MgTe in P6₃/mmc (temperature: 900, bands: hse06, carriers: electrons, doping: 19) was studied in phonons at Γ and the response to a field (r2SCAN+rVV10), where its DC dielectric constant specified in the AMSET settings equals 19.7 and its effective polar phonon energy equals 31 meV.

Si₂₉C₃₁ in Cm was studied in r2SCAN, of the electrons alone, at long wavelengths, where its real part of the refractive index equals 2.582 and its birefringence Δn equals 0.037.

Sc₅S₄Cl₂ in P3m1 was studied in r²SCAN, where its total magnetic moment per atom equals 0.00 μB/atom.

Within HSE06, BaMg₂Ga₂N₄ in Cm (remark: without LO-TO splitting) is found to have an ω_max(Γ) of 702 cm-1.

Ti4GeV2O15 in C2/c was studied in Meep, on r2SCAN+U with the gap of HSE06, where its wire-grid polarisation extinction ratio for 248 nm light equals 45.6 dB and its optical transmission through the wire-grid polarizer (WGP) at 248 nm equals 39 %.

orthorhombic perovskite NaMnF₃ was studied in r2SCAN+U, where its maximum local magnetic moment equals 4.25 Bohr magnetons, its magnetization equals 0.00 T and its ferromagnetic stabilization energy relative to the lowest competing magnetic order equals -22 meV per magnetic atom.

langbeinite-type Cs₂Ni₂Mo₃O₁₂ (temperature: 300) was studied in Boltzmann equation in r2SCAN+U (remark: without scattering by spins), where its orientation-averaged phonon thermal conductivity at T = 300 K from r²SCAN+U Boltzmann transport calculations equals 0.93 W/(m K), its r2SCAN+U BTE phonon thermal conductivity κ_ph in the direction of poorest heat conduction at 300 K equals 0.93 W/(m K) and its ratio of maximum to minimum directional lattice thermal conductivity at 300 K from the Boltzmann transport equation with r2SCAN+U equals 1.00.

Within Boltzmann equation in PET-OMat, on a structure that the potential relaxed and DFT didn't, MnHfSiO₆ in P312 (temperature: 300) is found to have an average κ_L at 300 K (MLIP, BTE) of 14.76 W/(m K), a MLIP-BTE lattice thermal conductivity κ_L in the best-conducting direction at 300 K of 15.25 W/(m K), a Boltzmann-transport lattice thermal conductivity κ_l along the poorest-conducting direction at 300 K from a machine-learned force field of 13.77 W/(m K), a κ_L anisotropy (max/min) at 300 K from the phonon BTE with an ML potential of 1.11, a directionally averaged lattice thermal conductivity κ_L of the isotopically pure crystal at 300 K from the phonon BTE with an ML potential of 14.85 W/(m K) and a mode-averaged relative phonon linewidth ⟨Γ/ω⟩ (MLFF + BTE, 300 K) of 0.91 %.